[GGA-PBE] orthorhombic Pd₂CoMn (Pmmm): unit-cell edge length a = 2.772 Å, lattice constant b = 3.720 Å, cell parameter along the c axis = 5.481 Å, density = 9.599 g/cm3, average distance from each atom to its closest neighbor = 2.685 Å, minimum nearest-neighbour distance = 2.677 Å
[r²SCAN] monoclinic AlSc₂N₃ (C2/m): minimum nearest-neighbour distance = 2.040 Å
[r²SCAN] CuAl2-type FeZr₂, (101) slab, film thickness 6.3 Å: average distance from each atom to its closest neighbor = 2.506 Å, z_max − z_min of the slab's atomic positions = 4.652 Å, minimum nearest-neighbour distance = 2.462 Å
[AM05] orthorhombic AlIn₂P₂Sb (Imm2), neutral indium vacancy (V_In) (next to 4 P), 30-atom simulation cell: calculated widest band gap in the vicinity of the Fermi level = 0.483 eV, calculated gap between the highest occupied and lowest unoccupied levels = 0.000 eV
[PBE+D3] monoclinic ZnLi₂Si₂O₆ (P2): atomic volume = 12.8 Å³/atom
[PET-OMat-S+D3(BJ) (machine-learned potential)] rhombohedral Ga₃InP₄ (R3m), neutral indium vacancy (V_In), 32-atom host supercell, chemical potentials taken from the elemental phases: defect formation energy = 3.36 eV
[GGA-PBE] alpha-Zr: density of states N(E) averaged over approximately EF ± 0.2 eV = 1.019 states/eV per atom, average electron speed at the Fermi level = 3.305 10⁵ m/s
[PBE+D3] hexagonal Na₃Sb (P6₃/mmc), (0001) slab, film thickness 4.8 Å: calculated Eg = 0.75 eV; vs expt.: Na3Sb (hexagonal, P63/mmc): band gap 1.1 eV (n-type photocathode)
[HSE06@PBE] zinc-blende SnC, (110) slab, H-terminated 7.2 Å slab: calculated Eg = 2.92 eV
[LDA] B20 MnSi (P2₁3), (001) slab, film thickness 6.8 Å: density of states N(E) averaged over approximately EF ± 0.2 eV = 0.643 states/eV per atom, near-EF spin polarization = -16.86 %, largest atomic spin magnetic moment = 3.141 Bohr magnetons
[GGA-PBEsol] γ-Ge3N4 (Fd-3m), C substituting for N, 12.5% C: unit-cell edge length a = 8.283 Å, average nearest-neighbor distance at the 4-coordinate dopant site = 1.988 Å, atomic volume change ΔΩ/Ω0 = 1.879 %
[SevenNet-0 (machine-learned potential)] hexagonal CrSi₂, neutral silicon vacancy (V_Si), supercell size: 27 atoms, chemical potential limit: Si-rich: defect formation energy = 0.80 eV
[HSE] rhombohedral perovskite AlLaO₃, (11-20) slab, film thickness 10.7 Å: calculated Eg (direct) = 5.199 eV; vs expt.: bulk AlLaO3 (perovskite, R-3c): band gap 5.6 eV
[GGA-PBEsol] beta-Si₃N₄: unit-cell edge length a = 7.626 Å, cell parameter along the c axis = 2.910 Å; vs expt.: a = 7.608, c = 2.911 Å (hexagonal, 298 K, hexagonal form with the shorter c axis)
[optB88-vdW] rhombohedral BiSbSeTe₂ (R3m): lowest optical phonon frequency at Γ (imaginary shown as negative) = 40.57 1/cm
[GGA-PBE] rhombohedral AlY₂Sc₂N₅ (R3m), neutral scandium vacancy (V_Sc) (site 1 of 2), 30-atom host supercell, chemical potentials taken from the elemental phases (remark: doubtful: it includes the strain energy of another functional's geometry): defect formation energy = 9.62 eV
[HSE06@PBE] orthorhombic Cd₂SeS (Pmn2₁), (100) slab, film thickness 8.6 Å: calculated Eg = 2.32 eV
[GGA-PBEsol] tetragonal CoFe₂O₃ (I4/mmm): atomic volume = 9.5 Å³/atom
[GGA-PBE] rock-salt NbC (Fm-3m), (001) surface, 9.0 Å film: density of states N(E) averaged over approximately EF ± 0.2 eV = 0.392 states/eV per atom
[GGA-PBEsol] triclinic NbTaPN (P1): density = 9.938 g/cm3, average distance from each atom to its closest neighbor = 2.287 Å, unit-cell edge length a = 4.427 Å, lattice constant b = 4.469 Å, cell parameter along the c axis = 5.788 Å, mean interatomic distance between phosphorus and its 6 nearest neighbouring atoms = 2.425 Å
[HSE03] PbGeBr2I2 (P2/m), sheet, 2 layers: conduction band minimum below the vacuum level = 4.14 eV
[r²SCAN] trigonal Zn₃Cd₃S₄Se₂ (P3m1), substitutional chlorine on the sulfur site (Cl_S) (site 1 of 4), 1 out of 12 (remark: doubtful: it includes the strain energy of another functional's geometry): ΔE_sub = 1.11 eV
[GGA-PBE] hexagonal Hf₂S (P6₃/mmc): atomic volume = 19.5 Å³/atom
[GGA-PBEsol] monoclinic Au₃Pt (C2/m): density of states N(E) averaged over approximately EF ± 0.2 eV = 0.403 states/eV per atom, average electron speed at the Fermi level = 7.529 10⁵ m/s